Computed values

- Ga₃B₅N₄As₄ in No. 8, neutral As on the Ga site (AsGa) (next to 2 N), 32-atom host supercell, chemical potentials taken from the elemental phases: HSE06 (remark: doubtful: it includes the strain energy of another functional's geometry) energy of formation 1.54 eV
- VMo₂TaS₈ (vanadium molybdenum tantalum sulfide) in No. 25, Nb incorporated on the Mo sublattice (Nb_Mo) (site 2 of 2), 1/4 substitution: OFR2 electronic density of states near the Fermi level (within about 0.4 eV) 0.543 states/eV per atom
- ZrNi2Si, (10-10) film, about 10 Å thick (on the ordered crystal's own axes): PBEsol electronic density of states near the Fermi level (within about 0.2 eV) 0.782 states/eV per atom
- intermetallic WMo₆ in No. 139, (101) slab, 9.3 Å thin film: r²SCAN average nearest-neighbour interatomic distance 2.612 angstrom, extent of the slab's atomic coordinates along the surface normal 8.533 angstrom, minimum atomic pair distance r_min 2.541 angstrom
- IrCo2Pt in R-3m, (11-20) surface, 6.6 Å film: PBEsol workfunction 4.81 eV
- Nb₂Sn₃S₆Se₄ in No. 1, Ta incorporated on the Sn sublattice (TaSn) (next to 4 S and 2 Se), 1/6 substitution: SevenNet-l3i5+D3(BJ) (machine-learned potential) substitution energy -1.74 eV
- CsCl-type VRu: optB88-vdW+SOC calculated band-gap energy 0.00 eV [lab value: band gap 0 eV (CsCl type, a metal, no gap)]
- GaSF, 2D sheet: HISS electron affinity 4.13 eV
- MgCu2-type PuAl₂, Hf incorporated on the Pu sublattice (HfPu), 1/16 substitution: PBEsol substitution energy 0.41 eV
- ordered Cs₀.₅Rb₀.₅LaO₂ in No. 187: SevenNet-l3i5 (machine-learned potential) Voigt–Reuss–Hill shear modulus 27.09 GPa, VRH-averaged elastic modulus E 71.09 GPa, second-order elastic constant C11 136.8 GPa, second-order elastic constant C12 54.67 GPa, second-order elastic constant C13 26.28 GPa, second-order elastic constant C33 96.11 GPa
- KIn₂ClBr₂ in No. 139: HLE16 mean clamped-ion dielectric constant 3.601, isotropically averaged refractive index n(λ → ∞) 1.898
- NbCoGe (niobium cobalt germanide) in No. 216, W incorporated on the Nb sublattice (WNb), 1/8 substitution: r²SCAN a 5.661 angstrom, mean distance between the dopant and its 4 nearest neighbours 2.406 angstrom, per-atom volume change ΔV/V_0 -0.506 %
- chromium sesquioxide, (010) slab, ≈8 Å thick, Cr → Al substitution at the outermost Cr sites: PBEsol average nearest-neighbour interatomic distance 1.901 angstrom, thickness d from the bottommost to the topmost atom 5.945 angstrom, d_NN between a substituted site and the rest of the film 1.823 angstrom
- intermetallic La₄RuZn₃ in No. 69: PBEsol electronic density of states near the Fermi level (within about 0.4 eV) 0.791 states/eV per atom
- tetragonal hafnium(IV) oxide, Co incorporated on the Hf sublattice (CoHf), 6.25% Co substitution: MGGAC (remark: doubtful: the run may have ended in a false, metastable or unconverged electronic or spin state) net μ_spin per cell 3.001 μB, maximum site-projected spin moment 2.565 μB
- intermetallic RhZn₁₅ in No. 149, neutral Zn vacancy (VZn) (site 1 of 5), supercell size: 48 atoms: HSE06 electronic density of states near the Fermi level (within about 0.4 eV) 0.211 states/eV per atom
- intermetallic Ni₄Zn in No. 87, (110) slab, 11.8 Å thin film: r²SCAN net magnetic moment μ 0.45 μB per atom
- BaAg₂SiSe₂Te₂ in No. 42, (110) slab, 10.9 Å thin film: HSE06 calculated band-gap energy 2.04 eV
- Cu₃AsSe₄ in No. 31, neutral Se interstitial (Seᵢ), supercell size: 32 atoms: r²SCAN maximum displacement of a host atom from its unrelaxed position 1.272 angstrom
- Sc₅GeTe₅ in No. 12, (100) slab, 6.0 Å thin film: HSE06 electronic density of states near the Fermi level (within about 0.2 eV) 0.289 states/eV per atom
- Ti₈Si₂C₃N₃ in No. 164: rev-vdW-DF2 electronic density of states near the Fermi level (within about 0.4 eV) 0.329 states/eV per atom
- chlorargyrite (silver monochloride), (001) slab, 8.2 Å thin film: PBE0@PBE calculated minimum direct energy gap 4.880 eV [lab value: bulk AgCl (Fm-3m): smallest direct gap 5.15 eV]
- intermetallic ScTiIr in No. 189, (10-10) slab, 3.8 Å thin film: r2SCAN+SOC electronic density of states near the Fermi level (within about 0.2 eV) 0.904 states/eV per atom
- intermetallic PtAu₃ in No. 187, Co incorporated on the Pt sublattice (CoPt), 1/9 substitution: HSE06 (remark: doubtful) electronic density of states near the Fermi level (within about 0.4 eV) 0.350 states/eV per atom
- ordered CdSe₀.₁₂₅Te₀.₈₇₅ in No. 160, neutral Te vacancy (VTe) (site 7 of 7), supercell size: 48 atoms: HSE06 calculated largest eigenvalue gap in the neighborhood of the Fermi level 1.248 eV, calculated energy separation between the highest filled and lowest empty states 1.248 eV
- TiRhAl5 in P4/mmm, Ir substituting for Rh, 1 in 4: PBEsol+DMFT max. long-lived d moment (PM state) 0.171 μB, largest equal-time local magnetic moment of any d shell 1.656 μB
- intermetallic TiAu₄ in No. 87, Hf incorporated on the Au sublattice (HfAu), 6.25% Hf substitution: HISS electronic density of states near the Fermi level (within about 0.4 eV) 0.355 states/eV per atom
- ordered Cs₀.₇₅Rb₀.₂₅Se₃ in No. 1: GW (G0W0@r2SCAN) calculated band-gap energy 2.47 eV
- Sr2Pd4As3 in C2, neutral B interstitial, 36-atom cell, from the pure elements: PBEsol energy of formation 0.66 eV
- Nb₆FeAs₂ (niobium iron arsenide) in No. 189, (10-10) slab, 18.3 Å thin film: r2SCAN+rVV10 electronic density of states near the Fermi level (within about 0.2 eV) 0.703 states/eV per atom
- intermetallic YPd₆Ga₄ in No. 187, neutral Y on the Pd site (YPd) (4-fold site), 33-atom host supercell, chemical potentials taken from the elemental phases: HSE06 (remark: doubtful: it includes the strain energy of another functional's geometry) energy of formation 1.80 eV
- CdSnZnO₃ (cadmium tin zinc oxide) in No. 11: LDA (remark: doubtful: it includes the strain energy of another functional's geometry) formation energy -1.46 eV atom⁻¹